First-principles data

| crystal | case | functional | remark | result |
|---|---|---|---|---|
| B at the Σ9 (114)[1-10] symmetric tilt grain boundary in bcc Mo | one solute atom per 0.84 nm² | PBEsol | only its sign in r2SCAN was checked against measurements | Rice-Wang change in the work of separation per solute atom (negative if embrittling) (solute left where the cleavage finds it) 0.58 eV |
| nickel at the Σ3 (111)[1-10] symmetric tilt grain boundary in fcc copper | one segregated atom for every 0.66 nm² of boundary | PBEsol | only its sign in r2SCAN was checked against measurements | Rice-Wang change in the work of separation per solute atom (negative if embrittling) (solute at its most stable site on either fracture surface) 0.02 eV |